DFT results

ordered LaIn0.2Al0.8 (P4/mmm, #123), point defect Tl_Al (site 2 of 2), 1 of 16 replaced by DFT-HSE06 -> substitution energy -0.11 eV
A15 Mo3Sn (Pm-3n), Zr substituting for Mo, 1 in 24 by DFT-HSE06 -> substitution energy -0.80 eV